According to RPBE, Ti 2-atom cluster supported on TiN(111) with a complete F layer occupying the next layer of N sites (lowest-energy isomer located, incl. any surface reaction) (remark: the same calculation in r2SCAN+rVV10 missed its lab check; it reacts with the surface, and a lower structure may well be missing; an idealized termination) has a −E<sub>form</sub> per atom of the adsorbed cluster, relative to isolated adatoms (positive = stable) of 0.41 eV, a formation energy per metal atom (reference: bulk metal) of 1.33 eV and a per-atom atomisation energy of the adsorbed cluster into gas-phase atoms, leaving the clean slab of 3.49 eV.